First-principles data

| formula | space group | theory | result | lab value |
|---|---|---|---|---|
| Li₄PrEr₃Te₈ | R-3m | r2SCAN+rVV10 shifted to the HSE06 gap | refractive index at 589 nm (across c) 3.28; refractive index at 589 nm (along c) 3.00 | - |
| YPTeS₃ | P-1 | r2SCAN+rVV10 shifted to the HSE06 gap | refractive index at 589 nm (at 44° from c) 2.48; refractive index at 589 nm (at 34° from b) 2.67; refractive index at 589 nm (at 28° from a) 2.87 | - |
| CdTe | P4₂/mnm | r2SCAN+rVV10 shifted to the HSE06 gap | refractive index at 589 nm (across c) 2.91; refractive index at 589 nm (along c) 2.95 | CdTe (F-43m): refractive index 2.75 (at 1400 nm), refractive index 2.67 (infrared) |
| AlVO₃ | Pnma | r2SCAN+U shifted to the HSE06 gap | refractive index at 589 nm (along a) 2.16; refractive index at 589 nm (along b) 2.24; refractive index at 589 nm (along c) 2.10 | - |
| Cs₃Pb₂I₂Br₅ | I4/mmm | r2SCAN shifted to the HSE06 gap with spin–orbit coupling | refractive index at 589 nm (across c) 2.24; refractive index at 589 nm (along c) 2.30 | - |
| Ag₁₀Ge₄O₁₃ | P-1 | r2SCAN shifted to the HSE06 gap | refractive index at 589 nm (at 9° from a) 2.36; refractive index at 589 nm (at 6° from b) 2.39; refractive index at 589 nm (nearly perpendicular to the ab plane) 2.41 | - |
| RbSrCeCl₆ | P-31c | r2SCAN+U shifted to the HSE06 gap | refractive index at 589 nm (across c) 1.54; refractive index at 589 nm (along c) 1.52 | - |
| Cs₂LiCr₃F₁₂ | R-3m | r2SCAN+U shifted to the HSE06 gap | refractive index at 589 nm (across c) 1.52; refractive index at 589 nm (along c) 1.56 | - |